DFT results

r²SCAN, against HSE06's band edges predicts that Fe on Ga's site in CuGaSeS (I212121) has an acceptor ionization energy of 1.03 eV and a min(ET − EV, EC − ET) for the deepest defect level of 0.72 eV. the RPA on formation and cohesion (on r²SCAN's orbitals) gives Hf4SiN3 (P6_3/mmc) a RPA formation energy of -1.43 eV per atom and an atomisation energy per atom within the random phase approximation (RPA) of 6.95 eV per atom.